At the GGA-PBE level, a two-dimensional structure of WMoO₆ (biaxial in-plane strain ε = +1%) (remark: doubtful) shows an ionization energy of 8.6 eV.

According to rigid-ion Morse (force field), Ca2ZnO3 in Immm (+2.4% biaxial strain in the (001) plane) has an energy relative to the unstrained cell of 9.967 meV/atom and a mean in-plane stress, positive in tension of 5.260 GPa.

According to MACE-MPA-0 (machine-learned potential), trigonal Mg₂HgS₂Se in P3m1, trigonal has a formation energy of -1.0 eV/atom.

According to GGA-PBE, cuprite Cu₂O (under uniaxial strain of +3% in the [111] direction) has an energy relative to the unstrained cell of -0.117 meV/atom and a uniaxial stress, positive in tension of -0.011 GPa.